First-principles data

Within r²SCAN+rVV10, a freestanding (112)-oriented tetragonal HfO2 (P42/nmc) thin film with a thickness of 8 cation layers (indexed on a 3.6 × 3.6 × 5.2 Å cell, with 3 HCl taken up on each face per 36 Å² cell) (remark: not checked against measurements; it may have no barrier to the lower form; only metastable) is found to have a surface relaxation of the metal-layer spacing d_1,2 compared with the bulk crystal (first layer outermost, mean of both surfaces) of -1.5 %, a surface relaxation of the metal-layer spacing d_2,3 compared with the bulk crystal (first layer outermost, mean of both surfaces) of -1.5 %, a surface relaxation of the metal-layer spacing d_3,4 compared with the bulk crystal (first layer outermost, mean of both surfaces) of 2.1 % and a surface relaxation of the metal-layer spacing d_4,5 compared with the bulk crystal (first layer outermost, mean of both surfaces) of -2.5 %.

a free-standing (100) film of 12 cation layers cut from polar orthorhombic (Pca21) ZrO2 (polar axis c, bare) was studied in r²SCAN+rVV10 (remark: this method missed its lab check), where its surface relaxation of the metal-layer spacing d_1,2 compared with the bulk crystal (first layer outermost, mean of both surfaces) equals 1.2 %, its surface relaxation of the metal-layer spacing d_2,3 compared with the bulk crystal (first layer outermost, mean of both surfaces) equals 0.7 %, its surface relaxation of the metal-layer spacing d_3,4 compared with the bulk crystal (first layer outermost, mean of both surfaces) equals 0.3 %, its surface relaxation of the metal-layer spacing d_4,5 compared with the bulk crystal (first layer outermost, mean of both surfaces) equals 0.1 %, its surface relaxation of the metal-layer spacing d_5,6 compared with the bulk crystal (first layer outermost, mean of both surfaces) equals 0.0 % and its surface relaxation of the metal-layer spacing d_6,7 compared with the bulk crystal (first layer outermost, mean of both surfaces) equals 0.0 %.

a free-standing (111) slab of monoclinic (P21/c) Hf0.5Zr0.5O2 with 5 cation layers (Hf and Zr in alternate planes, with 1 NH3 taken up on each face per 49 Å² cell) was studied in r²SCAN+rVV10 (remark: not checked against measurements), where its surface relaxation of the metal-layer spacing d_1,2 compared with the bulk crystal (first layer outermost, mean of both surfaces) equals 0.0 % and its surface relaxation of the metal-layer spacing d_2,3 compared with the bulk crystal (first layer outermost, mean of both surfaces) equals 0.2 %.